formula, space group, system, theory, remark, result
HfSiO4, I41/amd, "Si on Hf's site next to Si on Hf's site, charge +2, C1 symmetry", PBEsol at r2SCAN's lattice, further local modes may be missing, mean distance from Si to 2 O neighbours (for the other of the defect's two Si) 1.609 Å; mean distance from Si to 3 O neighbours (for one of the defect's two Si) 1.627 Å
C-type Y2O3, -, "silicon-zirconium pair (Si_{Y}–Zr_{Y}), charge state -2, C1 symmetry", r²SCAN, -, mean distance from Si to 2 O neighbours (for the defect's Si) 1.783 Å; net spin moment 0 μB
hexagonal La2O3, -, "aluminum-silicon pair (Al_{La}–Si_{La}), charge state -1, C1 symmetry", RPBE at r2SCAN's lattice, the structure may be metastable in r2SCAN, mean distance from Si to 2 O neighbours (for the defect's Si) 1.732 Å; mean distance from Al to 4 O neighbours (for the defect's Al) 1.808 Å